Calculations on a surface Al atom (bonded to 6 Ni and 4 Al, and to C of the adsorbate; level with the adsorbate-free surface's top heavy atom) beside reacted GaEt3 (split into C4H10Ga (on Al and Ni) and C2H5 (on Al and Ni)) on clean NiAl(110) (coverage 1.08 per nm²) with r2SCAN+rVV10 (remark: other products may be lower) yield a shortest bond length Al-Ni of 2.45 Å, a longest bond length Al-Ni of 2.53 Å, a shortest bond length Al-Al of 2.88 Å, a longest bond length Al-Al of 2.94 Å and a bond length Al-C (to the adsorbate) of 2.13 Å.